Compound, Symmetry, Method, ΔH_f [eV/atom]
Na4PtO4, "I4/m, no. 87", r2SCAN meta-GGA, -1.28